First-principles data

α-cristobalite SiO2(101) with 4.9 single silanols per nm², etch step (*O)3SiF + HF(g) → (*O)2SiF2 + *OH (HF breaking the Si-O back bond; biaxially strained by -2%), 1.57 nm² cell
functional: transition-state theory on HSE06-D3(BJ)//r2SCAN+rVV10
remark: r2SCAN+rVV10 missed its lab check on barriers; a lower path may exist
log10 of the reaction rate per free site in s⁻¹ from the gas phase at 1 Torr and 25 °C: -16.0
log10 of the reaction rate per free site in s⁻¹ from the gas phase at 1 Torr and 250 °C: -8.1
log10 of the reaction rate per free site in s⁻¹ from the gas phase at 1 Torr and 600 °C: -3.8
log10 of the rate constant in s⁻¹ for reaction from the adsorbed state at 25 °C: -15.9
log10 of the rate constant in s⁻¹ for reaction from the adsorbed state at 250 °C: -3.8
log10 of the rate constant in s⁻¹ for reaction from the adsorbed state at 600 °C: 2.6

Ge(111):H, reaction SnCl2(g) + H* → SnHCl2* (insertion in a surface bond) at a surface Ge atom, 1.25 nm² cell
functional: transition-state theory on HSE06-D3(BJ)//r2SCAN+rVV10
remark: not checked against measurements
log10 of the reaction rate per free site in s⁻¹ from the gas at 1 Torr and 300 °C: -4.7
log10 of the reaction rate per free site in s⁻¹ from the gas at 1 Torr and 400 °C: -3.8
log10 of the reaction rate per free site in s⁻¹ from the gas at 1 Torr and 500 °C: -3.1
log10 of the rate constant in s⁻¹ from the adsorbed state at 300 °C: 0.6
log10 of the rate constant in s⁻¹ from the adsorbed state at 400 °C: 2.4
log10 of the rate constant in s⁻¹ from the adsorbed state at 500 °C: 3.7

H-terminated Si(100)-(2×1) with one H per dimer atom, reaction Si-H* + Ge2H6 → Si-GeH3* + GeH4 (ligand exchange on a hydrogen-ended surface; GeH3 = germyl), 1.18 nm² cell
functional: transition-state theory on RPBE//r2SCAN+rVV10
remark: not checked against measurements
log10 of the reaction rate per free site (s⁻¹) from the gas phase at 1 Torr and 100 °C: -33.2
log10 of the reaction rate per free site (s⁻¹) from the gas phase at 1 Torr and 200 °C: -25.8
log10 of the reaction rate per free site (s⁻¹) from the gas phase at 1 Torr and 300 °C: -20.9
log10 of the reaction rate per free site (s⁻¹) from the gas phase at 1 Torr and 400 °C: -17.5